| Formula | System | Method | Calculated largest spacing between adjacent energy levels near the Fermi level [eV] | Calculated energy of the lowest unoccupied state relative to the highest occupied state [eV] |
|---|---|---|---|---|
| sinoite (disilicon dinitride oxide) | V(Si)^×, 30-atom simulation cell | DFT (PBEsol) | 4.208 | 0.187 |